When the reaction O-H* + Mo(NMe2)4 → O-Mo(NMe2)3* + HNMe2 (Mo(NMe2)4 = tetrakis(dimethylamido)molybdenum) on methylated amorphous SiO2 with 2.8 × 10¹⁴ Si-CH3/cm² and 1.4 × 10¹⁴ OH/cm² (SiOCH model) (in-plane cell area 1.45 nm², pressure of the gas 10 Pa) is calculated with transition-state theory on ωB97M-V//r2SCAN+rVV10 (remark: r2SCAN+rVV10 missed its lab check on sticking probabilities; its electronic state is in doubt; one patch of a glass that a learned potential made; the slab may have a lower form), the log10 of the net rate per site in s⁻¹, ignoring competing reactions (150 °C) is 4.2, the log10 of the net rate per site in s⁻¹, ignoring competing reactions (250 °C) is 4.1, the log10 of the net rate per site in s⁻¹, ignoring competing reactions (350 °C) is 3.7 and the log10 of the net rate per site in s⁻¹, ignoring competing reactions (450 °C) is 3.0.

When PH3/fluorinated m-HfO2(-111) (18.3 F nm⁻²) (molecular adsorption, coverage 0.76 nm⁻²) is calculated with ωB97M-V//r2SCAN+rVV10 (remark: not checked against measurements; the surface is metastable, as it has a lower form; a bond of the surface opens), the adsorption energy (negative if bound) is -0.66 eV.